First-principles data

Calculations on Rb$_{2}$In$_{2}$As$_{2}$O (C2/m) with optB88-vdW yield a formation energy of -0.9 eV per atom.
With PET-OMat-S (machine-learned potential), we obtain for Ru$_{2}$Ni$_{6}$SiGe$_{3}$ (Pm) a formation energy of -0.3 eV per atom.
With PBEsol, we obtain for Ta2Nb2Pt5 (Immm) a formation energy of -0.5 eV per atom.
Calculations on In$_{2}$TeSe (P$\bar{6}$m2) with rev-vdW-DF2 yield a formation energy of -0.4 eV per atom.
With HSE06, we obtain for Lu$_{6}$Al$_{2}$N (Fm$\bar{3}$m) a formation energy of -0.6 eV per atom.
With r²SCAN, we obtain for FePtPdNi (I$\bar{4}$m2) (remark: doubtful: it includes the strain energy of another functional's geometry) a formation energy of -0.2 eV per atom.
Calculations on Ti$_{2}$Cr$_{2}$CN$_{3}$ (R$\bar{3}$m) with PBEsol yield a formation energy of -1.0 eV per atom.
Calculations on Ta$_{5}$Ni$_{8}$ (R$\bar{3}$m) with MACE-MPA-0 (machine-learned potential) yield a formation energy of -0.2 eV per atom.
Calculations on Ba$_{3}$CaS$_{4}$ (Cmmm) with PET-OMat-S (machine-learned potential) yield a formation energy of -2.1 eV per atom.
Calculations on a sheet of PbZnO2 (P4mm) (1 layer) with LDA yield a formation energy of -1.2 eV per atom.
With HSE06, we obtain for MoCoGa (I4mm) (remark: doubtful: it includes the strain energy of another functional's geometry) a formation energy of 0.0 eV per atom.
With PBEsol, we obtain for Ru$_{7}$Ge$_{2}$Si$_{5}$ (P4/mmm) a formation energy of -0.6 eV per atom.